DFT results

gaseous ClNO, name: nitrosyl chloride by ωB97X-D3(BJ) => ZPVE 0.182 eV
gaseous Cu(allyl), name: (allyl)copper by ωB97X-D3(BJ) => ZPVE 1.891 eV
gaseous GaMeCl⁻, singlet, anion of: chloro(methyl)gallium by ωB97X-D3(BJ) => ZPVE 0.948 eV, lowest harmonic wavenumber ν̃_min 100 cm⁻¹, max. harmonic vib. freq. 3089 cm⁻¹
gaseous TaMeCl3⁺, singlet, cation of: trichloro(methyl)tantalum by ωB97X-D3(BJ) => ZPVE 1.067 eV, lowest harmonic wavenumber ν̃_min 110 cm⁻¹, max. harmonic vib. freq. 3119 cm⁻¹
gaseous TaBr2⁺, triplet, cation of: tantalum dibromide by ωB97X-D3(BJ) => ZPVE 0.044 eV
gaseous TiEtCl2⁻, triplet, rearranged, anion of: dichloro(ethyl)titanium by ωB97X-D3(BJ) => ZPVE 1.758 eV
gaseous GeF4(NHMe2)⁺, doublet, in loosely held pieces, cation of: (dimethylamine)tetrafluorogermanium by ωB97X-D3(BJ) => ZPVE 2.758 eV
gaseous SeH(SMe), name: hydrido(methanethiolato)selenium by ωB97X-D3(BJ) => ZPVE 1.290 eV, lowest harmonic wavenumber ν̃_min 171 cm⁻¹, max. harmonic vib. freq. 3176 cm⁻¹
gaseous ZnCl(OEt), name: chloro(ethoxo)zinc by ωB97X-D3(BJ) => ZPVE 1.944 eV
gaseous BEt2Cl, name: chlorodiethylborane by ωB97X-D3(BJ) => ZPVE 3.722 eV
gaseous IrCp(thf), name: (cyclopentadienyl)(tetrahydrofuran)iridium by ωB97X-D3(BJ) (remark: a ground state's spin is unsure) => ZPVE 5.538 eV
gaseous HfCl(NMe2)3⁻, doublet, anion of: chlorotris(dimethylamido)hafnium by ωB97X-D3(BJ) (remark: the ion is at best metastable) => ZPVE 6.634 eV
gaseous TaOCl3, name: trichlorooxotantalum by ωB97X-D3(BJ) => ZPVE 0.193 eV, lowest harmonic wavenumber ν̃_min 106 cm⁻¹, max. harmonic vib. freq. 1053 cm⁻¹
gaseous GaMe2(NH2)⁺, doublet, cation of: amidodimethylgallium by ωB97X-D3(BJ) => ZPVE 2.608 eV
gaseous GeH2(vinyl), name: dihydrido(vinyl)germanium by ωB97X-D3(BJ) => ZPVE 1.541 eV, lowest harmonic wavenumber ν̃_min 173 cm⁻¹, max. harmonic vib. freq. 3224 cm⁻¹
gaseous HfCl4(py), name: tetrachloro(pyridine)hafnium by ωB97X-D3(BJ) => ZPVE 2.638 eV